Calculated properties

When monoclinic BeV2O6 (space group C2/c) is calculated with r²SCAN+U, the volumetric strain ΔV/V_0 due to filling with Li is -2.0 %, the average lithium insertion voltage is 2.82 V, the energy above the convex hull of competing phases when fully loaded with lithium is 86 meV per atom, the lithium atoms accommodated per host formula unit is 1 and the avg. E_bind per interstitial Li atom is 2.82 eV.

When monoclinic NiV2O6 (space group C2/c) is calculated with r²SCAN+U, the volumetric strain ΔV/V_0 due to filling with Li is -2.0 %, the average lithium insertion voltage is 2.83 V, the energy above the convex hull of competing phases when fully loaded with lithium is 54 meV per atom, the lithium atoms accommodated per host formula unit is 1 and the avg. E_bind per interstitial Li atom is 2.83 eV.